Crystal & Space group & Case & Method & Remark & Result \\
\hline
TiNb$_{4}$Ge$_{3}$ (101) surface & I4/mcm & t$_{film}$ = 6.7 Å & DFT-PBEsol & - & computed band gap 0.0 eV \\
Ta2RuNiSi2 & R3m & (11-20) surface, 10.2 Å film & r2SCAN+rVV10 & - & surface energy 2.8 J/m² \\
CuGeO$_{3}$ (010) surface & P2$_{1}$/c & t$_{film}$ = 10.1 Å & r2SCAN+D3(BJ) & - & surface energy 1.6 J/m² \\
BaZn$_{5}$ & Cmcm & Ca at the Ba position (CaBa), 1 in every 4 substituted & BEEF-vdW & - & substitution energy 0.3 eV \\
Mg$_{2}$Fe$_{3}$P & R$\bar{3}$m & neutral P vacancy defect (VP), 24-atom supercell, elemental reference states & MACE-MPA-0 (machine-learned potential) & not the ground state & formation energy 3.4 eV \\
LaRuPdSi$_{2}$ & I$\bar{4}$m2 & - & DFT (r2SCAN) & - & lattice constant a 4.143 Å; lattice constant c 10.41 Å; density 7.480 g/cm³; mean distance to the nearest neighbour 2.588 Å; shortest distance between two atoms 2.430 Å \\
Nb$_{2}$MoSe$_{2}$Te$_{4}$ & P3m1 & P at the Se position (PSe) (site 2 of 2), 12.5% P doping & rVV10 & doubtful: the cells may differ in a second way, such as a distortion that only some of them made, so their differences needn't come from the stated change & density of states within about 0.4 eV of the Fermi level 0.671 states/eV per atom \\
PtPd$_{3}$Bi$_{8}$ & R$\bar{3}$ & - & DFT (r2SCAN) & - & formation energy -0.2 eV per atom \\
Ba$_{2}$CoB$_{2}$O$_{6}$ (100) surface & C2/m & t$_{film}$ = 4.2 Å & DFT-PBEsol & not the ground state & electron affinity 2.3 eV \\
α-AgGaO$_{2}$ & - & Cr at the Ga position (CrGa), 1 in every 7 substituted & r2SCAN+rVV10 & - & net spin moment of the cell 3 μB; largest spin moment on one atom 2.875 μB \\
In$_{3}$PAs$_{2}$ & P$\bar{3}$m1 & neutral In vacancy defect (VIn) (next to 6 As), 24-atom supercell & DFT (r2SCAN) & - & density of states within about 0.4 eV of the Fermi level 0.509 states/eV per atom \\
BaPt$_{2}$GeBi (100) surface & P2$_{1}$/m & t$_{film}$ = 19.1 Å & DFT (r2SCAN) & - & density of states within about 0.2 eV of the Fermi level 0.446 states/eV per atom \\